Task: estimate the r²SCAN result for Zn₂Pt₄YCa (P-6m2).
Answer: intrinsic resistivity at 300 K 24 μΩ cm

Task: estimate the r²SCAN result for CuAg₇ (Fm-3m) (keeping the Pt₇Cu lattice).
Answer: intrinsic resistivity at 300 K 2 μΩ cm

Task: estimate the r²SCAN result for TiNb₂TaN₄ (P3m1) (keeping the TaNb₂VN₄ lattice).
Answer: intrinsic resistivity at 300 K 47 μΩ cm

Q: What does r²SCAN give for Ni₂HfCa (P4/mmm)?
A: The intrinsic resistivity at 300 K is 14 μΩ cm.

Q: What does r²SCAN give for AlMo₂VC₂ (P6₃/mmc) (keeping the TiMo₂AlC₂ lattice)?
A: The intrinsic resistivity at 300 K is 36 μΩ cm.

Q: What does r²SCAN give for InSc₂ZnN (P4/mmm)?
A: The intrinsic resistivity at 300 K is 56 μΩ cm.

Task: estimate the r²SCAN result for SnIn₃Au₂ (P-4m2).
Answer: intrinsic resistivity at 300 K 13 μΩ cm

Q: What does r²SCAN give for YCu3Ga2 (Cmmm) (on the lattice of YCu3Al2)?
A: The intrinsic resistivity at 300 K is 12 μΩ cm.

Task: estimate the GGA-PBEsol result for Ni₂Zr₂GeSi (P4mm).
Answer: intrinsic resistivity at 300 K 29 μΩ cm

Q: What does r²SCAN give for TaNbMo (Imma)?
A: The intrinsic resistivity at 300 K is 17 μΩ cm.

Task: estimate the GGA-PBEsol result for Ni2CuIn (P4/mmm).
Answer: intrinsic resistivity at 300 K 7 μΩ cm

Q: What does r²SCAN give for AuIrPdTi (I-4m2) (keeping the TiPdNiAu lattice)?
A: The intrinsic resistivity at 300 K is 14 μΩ cm.

Task: estimate the r²SCAN result for AlZnNi₃Sr (P2/m).
Answer: intrinsic resistivity at 300 K 19 μΩ cm

Task: estimate the r²SCAN result for ZrNi2P2 (I4/mmm).
Answer: intrinsic resistivity at 300 K 42 μΩ cm

Task: estimate the GGA-PBEsol result for ZrHfB₄ (Pmma) (superlattice period 2 + 2).
Answer: intrinsic resistivity at 300 K 5 μΩ cm

Task: estimate the r²SCAN result for Sc₃GeS₂ (P-3m1).
Answer: intrinsic resistivity at 300 K 36 μΩ cm